cyclopentadienyltris(dimethylamino)zirconium adsorbed on the pristine W(110) surface, coverage 0.88 per nm², intact / r2SCAN+rVV10 (remark: partly dissociated, with a bond stretched by over 18%) / shortest bond length between an Zr atom of the adsorbate and an W atom of the surface 2.96 Å / shortest bond length between an C atom of the adsorbate and an W atom of the surface 2.13 Å / maximum change in Zr–C bond length upon adsorption 2.023 Å / maximum change in Zr–N bond length upon adsorption 0.145 Å